Computed values

ωB97X-D3(BJ) run on the gas-phase ligand exchange Ru(CH3)Cp(CO)2 + AlCl3 → RuCpCl(CO)2 + Al(CH3)Cl2 finished: length of the newly formed Ru–Cl bond in the first product = 2.37 Å, Mayer bond order between the newly bonded Ru and Cl atoms in the first product = 0.89, first product's Hirshfeld charge on ruthenium = 0.33 e, r_Al–C (new bond in product 2) = 1.93 Å, Mayer bond order of the new Al-C bond in the second product = 1.13, Al Hirshfeld charge (product 2) = 0.56 e